compound; system; functional; remark; result
the aqueous cleavage of the Si-Si bond of SiH(GeH3)2-SiH3 (a cluster model of SiGe) by HF2⁻; 3 further explicit waters, etchant at 1 mol/L, associative path; PBE0-D3(BJ)/SMD//B3LYP-D4; this method missed its lab check; "ΔG(separated reactants → reactant complex) at 25 °C 28.7 kJ/mol; Gibbs activation energy ΔG‡ of TS1 measured from the separate reactants (2 H transfers with formation of the Si-F bond, 25 °C) 76.6 kJ/mol; free energy of intermediate 1 (adduct) at 25 °C with respect to the separated reactants 65.1 kJ/mol; ΔG of the second intermediate vs. separated reactants (bond broken, new group bound to the center, 25 °C) 118.3 kJ/mol; Gibbs free energy of TS3 (2 H transfers) relative to the separated reactants at 25 °C 126.3 kJ/mol; Gibbs free energy change from the separated reactants to the product complex at 25 °C -16.1 kJ/mol"
TaCl5 on the Ge(100)-(2×1):H surface, one H on every dimer atom; coverage 0.78 per nm², intact; ωB97M-V//r2SCAN+rVV10; not checked against measurements; Ead (negative values indicate attraction to the surface) -0.91 eV
splitting of chemisorbed CH2CHC into adsorbed CHCHC and a hydrogen adatom on Si-terminated MoSi2(112) with the tetragonal structure; -; harmonic transition-state theory on r2SCAN+rVV10//rev-vdW-DF2; the same calculation in rev-vdW-DF2 missed its lab check on barriers; "base-10 logarithm of the forward reaction rate constant in s⁻¹ at 200 °C -3.1; base-10 logarithm of the forward reaction rate constant in s⁻¹ at 300 °C -0.2; base-10 logarithm of the forward reaction rate constant in s⁻¹ at 400 °C 1.8; log10(k_rev/s⁻¹) at 300 °C, per site at unit coverages 0.1"
CH3C(C)OH/RuSi(110) (CsCl-type, Ru/Si-terminated); -; optB88-vdW//rev-vdW-DF2; the same calculation in rev-vdW-DF2 missed its lab check; formation energy (gas-phase references: CH4, H2O, H2) 3.09 eV